{"formula": "barium phosphide Ba₂P", "sg": "I4₁/amd, No. 141", "case": "at the lattice parameters of Sr₂P", "xc": "r2SCAN meta-GGA", "mean distance to the nearest neighbour [Å]": 3.034, "mean distance from the Ba site to its 3 nearest neighbours [Å]": 3.066}
{"formula": "strontium yttrium sulfide Sr₂YS₃", "sg": "P3̄m1, No. 164", "case": "at the lattice parameters of Ca₂YS₃", "xc": "r2SCAN meta-GGA", "mean distance to the nearest neighbour [Å]": 2.785, "mean distance from the Sr site to its 6 nearest neighbours [Å]": 2.856}
{"formula": "cesium silver iodide CsAgI₂", "sg": "P4/nmm, No. 129", "case": "at the lattice parameters of CsAgBr₂", "xc": "r2SCAN meta-GGA", "mean distance to the nearest neighbour [Å]": 2.957, "mean distance from the I site to its first shell of neighbours [Å]": 2.862}
{"formula": "BC8 silicon", "case": "+3% strain along the [001] axis, no transverse cell relaxation", "xc": "r2SCAN meta-GGA", "mean distance to the nearest neighbour [Å]": 2.325, "shortest distance from Si to its first shell of neighbours [Å]": 2.325, "longest distance from Si to its first shell of neighbours [Å]": 2.436}
{"formula": "intermetallic MoW₃", "sg": "P2/m, No. 10", "case": "at the lattice parameters of TiW₃", "xc": "r2SCAN meta-GGA", "mean distance to the nearest neighbour [Å]": 2.719, "mean distance from the Mo site to its 8 nearest neighbours [Å]": 2.741}
{"formula": "Cu₃AsSe₄", "sg": "I4̄2m, No. 121", "case": "applied [110]–[001] shear of +1.5%", "xc": "r2SCAN meta-GGA", "mean distance to the nearest neighbour [Å]": 2.390, "shortest distance from Se to its first shell of neighbours [Å]": 2.378, "longest distance from Se to its first shell of neighbours [Å]": 2.467}
{"formula": "Cd₄SnGeO₈", "sg": "C2/m, No. 12", "case": "+1.5% biaxial strain in (010), no Poisson relaxation", "xc": "HSE06 hybrid DFT", "mean distance to the nearest neighbour [Å]": 2.037, "shortest distance from Ge to its first shell of neighbours [Å]": 1.867, "longest distance from Ge to its first shell of neighbours [Å]": 2.022}
{"formula": "hafnium gallium silicide Hf₂GaSi₃", "sg": "R3̄m, No. 166", "case": "at the lattice parameters of Hf₂GaAl₃", "xc": "r2SCAN meta-GGA", "mean distance to the nearest neighbour [Å]": 2.758, "mean distance from the Si site to its 6 nearest neighbours [Å]": 2.619}
{"formula": "NbAl", "sg": "Fd-3m", "case": "on the lattice of WAl", "xc": "r2SCAN meta-GGA", "mean distance to the nearest neighbour [Å]": 2.694, "mean distance from the Nb site to its 8 nearest neighbours [Å]": 2.694}
{"formula": "calcium cadmium selenide CaCdSe₂", "sg": "R3̄m, No. 166", "case": "at the lattice parameters of CaMgSe₂", "xc": "r2SCAN meta-GGA", "mean distance to the nearest neighbour [Å]": 2.833, "mean distance from the Cd site to its 6 nearest neighbours [Å]": 2.812}
{"formula": "potassium actinium scandium selenide K₂AcScSe₄", "sg": "P2/m, No. 10", "case": "at the lattice parameters of K₂AcYSe₄", "xc": "r2SCAN meta-GGA", "mean distance to the nearest neighbour [Å]": 3.005, "mean distance from the Sc site to its 6 nearest neighbours [Å]": 2.851}
{"formula": "sodium gallium arsenide NaGaAs", "sg": "C2/m, No. 12", "case": "-3% biaxial strain in (001), no Poisson relaxation", "xc": "HSE06 hybrid DFT", "mean distance to the nearest neighbour [Å]": 2.603, "shortest distance from As to its first shell of neighbours [Å]": 2.488, "longest distance from As to its first shell of neighbours [Å]": 2.980}
{"formula": "intermetallic Al₂Ir", "sg": "C2/m, No. 12", "case": "at the lattice parameters of Al₂Cu", "xc": "r2SCAN meta-GGA", "mean distance to the nearest neighbour [Å]": 2.546, "mean distance from the Ir site to its 12 nearest neighbours [Å]": 2.742}
{"formula": "barium titanium tantalum oxide BaTiTa₂O₈", "sg": "P3̄m1, No. 164", "case": "at the lattice parameters of BaTiV₂O₈", "xc": "HSE06 hybrid DFT", "mean distance to the nearest neighbour [Å]": 1.903, "mean distance from the Ta site to its 4 nearest neighbours [Å]": 1.820}
{"formula": "PbGe₂S₂Se", "sg": "Cmc2₁, No. 36", "case": "at the lattice parameters of PbSn₂S₂Se", "xc": "HSE06 hybrid DFT", "mean distance to the nearest neighbour [Å]": 2.516, "mean distance from the Ge site to its 6 nearest neighbours [Å]": 3.112}
{"formula": "Mg₂AsN₃", "sg": "Cmc2₁, No. 36", "case": "at the lattice parameters of Mg₂SbN₃", "xc": "r2SCAN meta-GGA", "mean distance to the nearest neighbour [Å]": 1.934, "mean distance from the As site to its 4 nearest neighbours [Å]": 1.859}
{"formula": "TiPb₂S₃Se₃", "sg": "P3m1, No. 156", "case": "at the lattice parameters of TiSn₂S₃Se₃", "xc": "r2SCAN+D3(BJ)", "mean distance to the nearest neighbour [Å]": 2.622, "mean distance from the Pb site to its 6 nearest neighbours [Å]": 2.698}
{"formula": "CsRbSrS₂O₈", "sg": "R3m, No. 160", "case": "at the lattice parameters of CsRbSrSe₂O₈", "xc": "r2SCAN meta-GGA", "mean distance to the nearest neighbour [Å]": 1.778, "mean distance from the S site to its 4 nearest neighbours [Å]": 1.488}
{"formula": "calcium scandium germanide CaScGe₂", "sg": "Amm2, No. 38", "case": "at the lattice parameters of YScGe₂", "xc": "r2SCAN meta-GGA", "mean distance to the nearest neighbour [Å]": 2.719, "mean distance from the Ca site to its 7 nearest neighbours [Å]": 2.975}
{"formula": "Ba4Ge3O10", "sg": "I4/mmm", "case": "+1.5% uniaxial strain along [110], other dimensions held", "xc": "HSE06 hybrid DFT", "mean distance to the nearest neighbour [Å]": 2.123, "shortest distance from O to its first shell of neighbours [Å]": 1.860, "longest distance from O to its first shell of neighbours [Å]": 1.981}
{"formula": "TbOF", "sg": "P4/nmm, No. 129", "case": "at the lattice parameters of ErOF", "xc": "DFT (PBEsol)", "mean distance to the nearest neighbour [Å]": 2.260, "mean distance from the Tb site to its 9 nearest neighbours [Å]": 2.363}
{"formula": "PbZn₃S₂Te₂", "sg": "R3m, No. 160", "case": "at the lattice parameters of CdZn₃S₂Te₂", "xc": "r2SCAN meta-GGA", "mean distance to the nearest neighbour [Å]": 2.463, "mean distance from the Pb site to its 4 nearest neighbours [Å]": 3.000}
{"formula": "Sc₄Sb₃Se", "sg": "Pm3̄m, No. 221", "case": "at the lattice parameters of Sc₄As₃Se", "xc": "r2SCAN meta-GGA", "mean distance to the nearest neighbour [Å]": 2.733, "mean distance from the Sb site to its 6 nearest neighbours [Å]": 2.733}
{"formula": "HfTiSe6", "sg": "Pm", "case": "on the lattice of HfTiS6", "xc": "r2SCAN+D3(BJ)", "mean distance to the nearest neighbour [Å]": 2.518, "mean distance from the Se site to its first shell of neighbours [Å]": 2.592}
{"formula": "BaY2O4", "sg": "Fd-3m", "case": "+2.25% biaxial strain in the (110) plane, other dimensions held", "xc": "r2SCAN meta-GGA", "mean distance to the nearest neighbour [Å]": 2.361, "shortest distance from O to its first shell of neighbours [Å]": 2.324, "longest distance from O to its first shell of neighbours [Å]": 2.567}
{"formula": "KCaBiI6", "sg": "P312", "case": "+1.6% biaxial strain in the (0001) plane, other dimensions held", "xc": "r2SCAN meta-GGA", "mean distance to the nearest neighbour [Å]": 3.172, "shortest distance from Bi to its first shell of neighbours [Å]": 3.112, "longest distance from Bi to its first shell of neighbours [Å]": 3.112}
{"formula": "titanium hafnium antimonide TiHfSb", "sg": "I4/mmm, No. 139", "case": "at the lattice parameters of TiTaSb", "xc": "r2SCAN meta-GGA", "mean distance to the nearest neighbour [Å]": 2.733, "mean distance from the Hf site to its 12 nearest neighbours [Å]": 2.965}
{"formula": "magnesium zinc oxide Mg₃ZnO₄", "sg": "P4/nmm, No. 129", "case": "-2.25% biaxial strain in (001), no Poisson relaxation", "xc": "r2SCAN meta-GGA", "mean distance to the nearest neighbour [Å]": 2.062, "shortest distance from O to its first shell of neighbours [Å]": 2.062, "longest distance from O to its first shell of neighbours [Å]": 2.142}
{"formula": "B₃N₂As", "sg": "I4̄m2, No. 119", "case": "-3.6% strain along the [001] axis, no transverse cell relaxation", "xc": "r2SCAN meta-GGA", "mean distance to the nearest neighbour [Å]": 1.687, "shortest distance from N to its first shell of neighbours [Å]": 1.638, "longest distance from N to its first shell of neighbours [Å]": 1.642}
{"formula": "hafnium gold silicide HfAu₄Si", "sg": "Cmmm, No. 65", "case": "at the lattice parameters of HfAu₄Ga", "xc": "DFT (PBEsol)", "mean distance to the nearest neighbour [Å]": 2.830, "mean distance from the Si site to its 10 nearest neighbours [Å]": 2.847}
{"formula": "manganese palladium platinum oxide MnPd₂PtO₆", "sg": "Cmmm, No. 65", "case": "+1.5% biaxial strain in (001), no Poisson relaxation", "xc": "r2SCAN meta-GGA", "mean distance to the nearest neighbour [Å]": 2.024, "shortest distance from O to its first shell of neighbours [Å]": 1.961, "longest distance from O to its first shell of neighbours [Å]": 2.145}
{"formula": "PoCl", "sg": "C2/m, No. 12", "case": "+2.25% biaxial strain in (001), no Poisson relaxation", "xc": "r2SCAN+D3(BJ)", "mean distance to the nearest neighbour [Å]": 2.747, "shortest distance from Po to its first shell of neighbours [Å]": 2.548, "longest distance from Po to its first shell of neighbours [Å]": 3.746}